compound  case  method  remark  harmonic wavenumber [cm-1]
α-cristobalite SiO$_2$(101) with a single-silanol density of 4.9 nm⁻²  gain peak (mostly the antisymmetric C-H stretch of CH3 bonded to N; the 3rd highest in wavenumber of 3 such) in the infrared difference spectrum (after less before, reacting groups only, field normal to the surface, 20 cm-1 line width) of the step O-H* + HfCp(NMe2)3 → O-Hf(NMe2)3* + CpH, 1.6 nm² cell  r2SCAN+rVV10  such values missed their lab check in r2SCAN+rVV10; the product may have lower forms  2964